Simulation summary

* 8-formula-unit perovskite BaTiO<sub>3</sub> cell containing 2 H in interstitial positions and 1 vacant Ba site, lowest arrangement found, stress-free, space group P1, pseudocubic axes a ≤ b ≤ c: r2SCAN+rVV10 (remark: this method missed its lab check; the cell is polar, so this may be a frozen ferroelectric's response) frequency of the soft mode polarized along a 78 1/cm, frequency of the soft mode polarized along b 274 1/cm, wavenumber of the soft transverse optical phonon polarised along c 274 1/cm, Δε<sub>soft</sub>/ε<sub>ion</sub> along a 0.48, relative weight of the soft mode in the phonon part of the permittivity (E ∥ b) 0.17, fractional soft-mode contribution to ε<sub>ion</sub> along c 0.20
* Ba-alloyed SrTiO<sub>3</sub> perovskite with 3 Ba on the Sr sublattice per 4 formula units, lowest arrangement found, (110) film at -2% biaxial strain, space group Pmm2, pseudocubic axes a ≤ b: LDA (remark: the same calculation in r2SCAN+rVV10 missed its lab check; for one orientation of the dopants; the cell is polar, so this may be a frozen ferroelectric's response; r2SCAN+rVV10 missed a lab check of how strain shifts anatase's soft mode; omits the quantum motion that keeps real SrTiO3 non-polar) frequency of the soft mode polarized along a 164 1/cm, frequency of the soft mode polarized along b 164 1/cm, wavenumber of the soft transverse optical phonon polarised along c 141 1/cm, Δε<sub>soft</sub>/ε<sub>ion</sub> along a 0.18, relative weight of the soft mode in the phonon part of the permittivity (E ∥ b) 0.18, fractional soft-mode contribution to ε<sub>ion</sub> along c 0.19
* KNbO<sub>3</sub> (perovskite), (001) film at +1% biaxial strain, space group Amm2, pseudocubic axes a ≤ b: r2SCAN+rVV10 (remark: this method missed its lab check; the cell is polar, so this may be a frozen ferroelectric's response; r2SCAN+rVV10 missed a lab check of how strain shifts anatase's soft mode) frequency of the soft mode polarized along a 250 1/cm, frequency of the soft mode polarized along b 250 1/cm, wavenumber of the soft transverse optical phonon polarised along c 71 1/cm, Δε<sub>soft</sub>/ε<sub>ion</sub> along a 0.31, relative weight of the soft mode in the phonon part of the permittivity (E ∥ b) 0.31, fractional soft-mode contribution to ε<sub>ion</sub> along c 0.98
* r-TiO<sub>2</sub> (rutile phase), (101) film strained 25% of the way to the lattice of RuO2, space group P21/c, the ideal rutile cell's axes: LDA (remark: the same calculation in r2SCAN+rVV10 missed its lab check; r2SCAN+rVV10 missed a lab check of how strain shifts anatase's soft mode; undoped rutile TiO2 comes out much too soft) frequency of the soft mode polarized along a 128 1/cm, frequency of the soft mode polarized along b 138 1/cm, wavenumber of the soft transverse optical phonon polarised along c 128 1/cm, Δε<sub>soft</sub>/ε<sub>ion</sub> along a 0.52, relative weight of the soft mode in the phonon part of the permittivity (E ∥ b) 0.96, fractional soft-mode contribution to ε<sub>ion</sub> along c 0.52
* LaScO<sub>3</sub> (perovskite), (110) film at +2% biaxial strain, space group Pnma, pseudocubic axes a ≤ b: LDA (remark: the same calculation in r2SCAN+rVV10 missed its lab check; r2SCAN+rVV10 missed a lab check of how strain shifts anatase's soft mode) frequency of the soft mode polarized along a 156 1/cm, frequency of the soft mode polarized along b 156 1/cm, wavenumber of the soft transverse optical phonon polarised along c 136 1/cm, Δε<sub>soft</sub>/ε<sub>ion</sub> along a 0.31, relative weight of the soft mode in the phonon part of the permittivity (E ∥ b) 0.31, fractional soft-mode contribution to ε<sub>ion</sub> along c 0.60
* BaTiO<sub>3</sub> perovskite containing 1 titanium vacancy and 2 oxygen vacancies per 8 formula units, lowest arrangement found, stress-free, space group Cm, pseudocubic axes a ≤ b ≤ c: LDA (remark: the same calculation in r2SCAN+rVV10 missed its lab check; the cell is polar, so this may be a frozen ferroelectric's response) frequency of the soft mode polarized along a 112 1/cm, frequency of the soft mode polarized along b 112 1/cm, wavenumber of the soft transverse optical phonon polarised along c 105 1/cm, Δε<sub>soft</sub>/ε<sub>ion</sub> along a 0.31, relative weight of the soft mode in the phonon part of the permittivity (E ∥ b) 0.31, fractional soft-mode contribution to ε<sub>ion</sub> along c 0.15
* perovskite-phase SrTiO<sub>3</sub> with 1 yttrium and 1 tantalum co-substituted for titanium in every 4 formula units, lowest arrangement found, stress-free, space group P1, pseudocubic axes a ≤ b ≤ c: r2SCAN+rVV10 (remark: this method missed its lab check; the cell is polar, so this may be a frozen ferroelectric's response; omits the quantum motion that keeps real SrTiO3 non-polar) frequency of the soft mode polarized along a 69 1/cm, frequency of the soft mode polarized along b 163 1/cm, wavenumber of the soft transverse optical phonon polarised along c 90 1/cm, Δε<sub>soft</sub>/ε<sub>ion</sub> along a 0.34, relative weight of the soft mode in the phonon part of the permittivity (E ∥ b) 0.13, fractional soft-mode contribution to ε<sub>ion</sub> along c 0.14
* Ruddlesden-Popper phase Sr<sub>3</sub>Hf<sub>2</sub>O<sub>7</sub>, (001) film at 0% biaxial strain, space group Cmc21, the ideal Ruddlesden-Popper cell's axes a ≤ b: LDA (remark: the same calculation in r2SCAN+rVV10 missed its lab check; r2SCAN+rVV10 missed a lab check of how strain shifts anatase's soft mode) frequency of the soft mode polarized along a 132 1/cm, frequency of the soft mode polarized along b 132 1/cm, wavenumber of the soft transverse optical phonon polarised along c 153 1/cm, Δε<sub>soft</sub>/ε<sub>ion</sub> along a 0.14, relative weight of the soft mode in the phonon part of the permittivity (E ∥ b) 0.14, fractional soft-mode contribution to ε<sub>ion</sub> along c 0.16
* Ca-alloyed BaTiO<sub>3</sub> perovskite with 6 Ca on the Ba sublattice per 8 formula units, one quasi-random cell, stress-free, space group P42mc, pseudocubic axes a ≤ b ≤ c: PBEsol (remark: the same calculation in r2SCAN+rVV10 missed its lab check; the perovskite cell's tilts and polarity may come from its cation order; the cell is polar, so this may be a frozen ferroelectric's response) frequency of the soft mode polarized along a 74 1/cm, frequency of the soft mode polarized along b 74 1/cm, wavenumber of the soft transverse optical phonon polarised along c 98 1/cm, Δε<sub>soft</sub>/ε<sub>ion</sub> along a 0.72, relative weight of the soft mode in the phonon part of the permittivity (E ∥ b) 0.72, fractional soft-mode contribution to ε<sub>ion</sub> along c 0.23
* a (001) superlattice of perovskite SrTiO3 and LaAlO3, 3 and 1 cation planes in turn, stress-free, space group P4bm, pseudocubic axes a ≤ b: LDA (remark: the same calculation in r2SCAN+rVV10 missed its lab check; omits the quantum motion that keeps real SrTiO3 non-polar) frequency of the soft mode polarized along a 128 1/cm, frequency of the soft mode polarized along b 128 1/cm, wavenumber of the soft transverse optical phonon polarised along c 142 1/cm, Δε<sub>soft</sub>/ε<sub>ion</sub> along a 0.19, relative weight of the soft mode in the phonon part of the permittivity (E ∥ b) 0.19, fractional soft-mode contribution to ε<sub>ion</sub> along c 0.23
* MgO in the rock-salt structure with Be occupying 4 of the 16 Mg sites in the cell, lowest arrangement found, stress-free, space group Pmn21, pseudocubic axes a ≤ b ≤ c: LDA (remark: the same calculation in r2SCAN+rVV10 missed its lab check) frequency of the soft mode polarized along a 418 1/cm, frequency of the soft mode polarized along b 418 1/cm, wavenumber of the soft transverse optical phonon polarised along c 330 1/cm, Δε<sub>soft</sub>/ε<sub>ion</sub> along a 0.35, relative weight of the soft mode in the phonon part of the permittivity (E ∥ b) 0.35, fractional soft-mode contribution to ε<sub>ion</sub> along c 0.14
* rutile TiO2 with 1 Zn for Ti and 1 O vacancy in 8 formula units, lowest arrangement found, stress-free, space group Cm, the ideal rutile cell's axes a ≤ b: PBEsol (remark: the same calculation in r2SCAN+rVV10 missed its lab check; the cell is polar, so this may be a frozen ferroelectric's response; undoped rutile TiO2 comes out much too soft) frequency of the soft mode polarized along a 98 1/cm, frequency of the soft mode polarized along b 98 1/cm, wavenumber of the soft transverse optical phonon polarised along c 93 1/cm, Δε<sub>soft</sub>/ε<sub>ion</sub> along a 0.26, relative weight of the soft mode in the phonon part of the permittivity (E ∥ b) 0.26, fractional soft-mode contribution to ε<sub>ion</sub> along c 0.12
* rutile TiO<sub>2</sub> codoped with 1 Al_Ti and 1 F_O per 8 f.u., lowest arrangement found, (110) film at +2% biaxial strain, space group P1, the ideal rutile cell's axes a ≤ b: LDA (remark: the same calculation in r2SCAN+rVV10 missed its lab check; the cell is polar, so this may be a frozen ferroelectric's response; r2SCAN+rVV10 missed a lab check of how strain shifts anatase's soft mode; undoped rutile TiO2 comes out much too soft) frequency of the soft mode polarized along a 54 1/cm, frequency of the soft mode polarized along b 54 1/cm, wavenumber of the soft transverse optical phonon polarised along c 54 1/cm, Δε<sub>soft</sub>/ε<sub>ion</sub> along a 0.49, relative weight of the soft mode in the phonon part of the permittivity (E ∥ b) 0.41, fractional soft-mode contribution to ε<sub>ion</sub> along c 0.37
* perovskite SrTiO<sub>3</sub> with 1 substitutional Sr_Ti and 1 V_O in 8 formula units, lowest arrangement found, stress-free, space group P1, pseudocubic axes a ≤ b ≤ c: r2SCAN+rVV10 (remark: this method missed its lab check; the cell is polar, so this may be a frozen ferroelectric's response; omits the quantum motion that keeps real SrTiO3 non-polar) frequency of the soft mode polarized along a 60 1/cm, frequency of the soft mode polarized along b 176 1/cm, wavenumber of the soft transverse optical phonon polarised along c 270 1/cm, Δε<sub>soft</sub>/ε<sub>ion</sub> along a 0.10, relative weight of the soft mode in the phonon part of the permittivity (E ∥ b) 0.09, fractional soft-mode contribution to ε<sub>ion</sub> along c 0.13
* a (111) superlattice of perovskite SrTiO3 and BaTiO3, 2 and 2 cation planes in turn, stress-free, space group Cm, pseudocubic axes a ≤ b ≤ c: r2SCAN+rVV10 (remark: this method missed its lab check; the cell is polar, so this may be a frozen ferroelectric's response; omits the quantum motion that keeps real SrTiO3 non-polar) frequency of the soft mode polarized along a 101 1/cm, frequency of the soft mode polarized along b 101 1/cm, wavenumber of the soft transverse optical phonon polarised along c 109 1/cm, Δε<sub>soft</sub>/ε<sub>ion</sub> along a 0.15, relative weight of the soft mode in the phonon part of the permittivity (E ∥ b) 0.14, fractional soft-mode contribution to ε<sub>ion</sub> along c 0.11
* Si-doped rutile TiO<sub>2</sub> (1 Si replacing Ti in 8 formula units), (101) film clamped to the lattice of IrO2, space group P-1, the ideal rutile cell's axes: LDA (remark: the same calculation in r2SCAN+rVV10 missed its lab check; r2SCAN+rVV10 missed a lab check of how strain shifts anatase's soft mode; undoped rutile TiO2 comes out much too soft) frequency of the soft mode polarized along a 159 1/cm, frequency of the soft mode polarized along b 159 1/cm, wavenumber of the soft transverse optical phonon polarised along c 122 1/cm, Δε<sub>soft</sub>/ε<sub>ion</sub> along a 0.38, relative weight of the soft mode in the phonon part of the permittivity (E ∥ b) 0.20, fractional soft-mode contribution to ε<sub>ion</sub> along c 0.42
* anatase-type TiO<sub>2</sub>, (001) film clamped to the lattice of SrVO3, space group I41/amd, the ideal anatase cell's axes a ≤ b: r2SCAN+rVV10 (remark: this method missed its lab check; r2SCAN+rVV10 missed a lab check of how strain shifts anatase's soft mode) frequency of the soft mode polarized along a 210 1/cm, frequency of the soft mode polarized along b 210 1/cm, wavenumber of the soft transverse optical phonon polarised along c 349 1/cm, Δε<sub>soft</sub>/ε<sub>ion</sub> along a 0.91, relative weight of the soft mode in the phonon part of the permittivity (E ∥ b) 0.91, fractional soft-mode contribution to ε<sub>ion</sub> along c 1
* periodic stack of TiO<sub>2</sub> and SnO<sub>2</sub> (001) layers sharing one rutile lattice, 7 and 1 cation planes in turn, stress-free, space group Pmna, the ideal rutile cell's axes a ≤ b: r2SCAN+rVV10 (remark: this method missed its lab check; undoped rutile TiO2 comes out much too soft) frequency of the soft mode polarized along a 56 1/cm, frequency of the soft mode polarized along b 56 1/cm, wavenumber of the soft transverse optical phonon polarised along c 82 1/cm, Δε<sub>soft</sub>/ε<sub>ion</sub> along a 0.29, relative weight of the soft mode in the phonon part of the permittivity (E ∥ b) 0.29, fractional soft-mode contribution to ε<sub>ion</sub> along c 0.67
* BaSnO<sub>3</sub> (perovskite), (110) film at +2% biaxial strain, space group Ibam, pseudocubic axes a ≤ b: LDA (remark: the same calculation in r2SCAN+rVV10 missed its lab check; r2SCAN+rVV10 missed a lab check of how strain shifts anatase's soft mode) frequency of the soft mode polarized along a 111 1/cm, frequency of the soft mode polarized along b 111 1/cm, wavenumber of the soft transverse optical phonon polarised along c 127 1/cm
* anatase-type TiO<sub>2</sub>, (100) film at +0.5% biaxial strain, space group Imma, the ideal anatase cell's axes: PBEsol (remark: the same calculation in r2SCAN+rVV10 missed its lab check; r2SCAN+rVV10 missed a lab check of how strain shifts anatase's soft mode) frequency of the soft mode polarized along a 235 1/cm, frequency of the soft mode polarized along b 214 1/cm, wavenumber of the soft transverse optical phonon polarised along c 322 1/cm, Δε<sub>soft</sub>/ε<sub>ion</sub> along a 0.80, relative weight of the soft mode in the phonon part of the permittivity (E ∥ b) 0.86, fractional soft-mode contribution to ε<sub>ion</sub> along c 1
* Zr-alloyed BaTiO<sub>3</sub> perovskite with 6 Zr on the Ti sublattice per 8 formula units, one quasi-random cell, stress-free, space group Cmc21, pseudocubic axes a ≤ b ≤ c: LDA (remark: the same calculation in r2SCAN+rVV10 missed its lab check; the cell is polar, so this may be a frozen ferroelectric's response) frequency of the soft mode polarized along a 103 1/cm, frequency of the soft mode polarized along b 103 1/cm, wavenumber of the soft transverse optical phonon polarised along c 115 1/cm, Δε<sub>soft</sub>/ε<sub>ion</sub> along a 0.25, relative weight of the soft mode in the phonon part of the permittivity (E ∥ b) 0.25, fractional soft-mode contribution to ε<sub>ion</sub> along c 0.11
* anatase TiO<sub>2</sub>:Ga,Ta (2 Ga and 2 Ta at Ti sites, 8-formula-unit cell), lowest arrangement found, stress-free, space group C2/m, the ideal anatase cell's axes a ≤ b: LDA (remark: the same calculation in r2SCAN+rVV10 missed its lab check) frequency of the soft mode polarized along a 142 1/cm, frequency of the soft mode polarized along b 264 1/cm, wavenumber of the soft transverse optical phonon polarised along c 321 1/cm, Δε<sub>soft</sub>/ε<sub>ion</sub> along a 0.13, relative weight of the soft mode in the phonon part of the permittivity (E ∥ b) 0.57, fractional soft-mode contribution to ε<sub>ion</sub> along c 0.14
* anatase TiO2 with 1 In for Ti and 1 interstitial H in 8 formula units, lowest arrangement found, stress-free, space group Cm, the ideal anatase cell's axes a ≤ b: PBEsol (remark: the same calculation in r2SCAN+rVV10 missed its lab check) frequency of the soft mode polarized along a 101 1/cm, frequency of the soft mode polarized along b 57 1/cm, wavenumber of the soft transverse optical phonon polarised along c 103 1/cm, Δε<sub>soft</sub>/ε<sub>ion</sub> along a 0.41, relative weight of the soft mode in the phonon part of the permittivity (E ∥ b) 0.19, fractional soft-mode contribution to ε<sub>ion</sub> along c 0.14
* MgO in the rock-salt structure with Be occupying 3 of the 16 Mg sites in the cell, one quasi-random cell, stress-free, space group P1, pseudocubic axes a ≤ b ≤ c: LDA (remark: the same calculation in r2SCAN+rVV10 missed its lab check) frequency of the soft mode polarized along a 348 1/cm, frequency of the soft mode polarized along b 383 1/cm, wavenumber of the soft transverse optical phonon polarised along c 448 1/cm, Δε<sub>soft</sub>/ε<sub>ion</sub> along a 0.06, relative weight of the soft mode in the phonon part of the permittivity (E ∥ b) 0.10, fractional soft-mode contribution to ε<sub>ion</sub> along c 0.14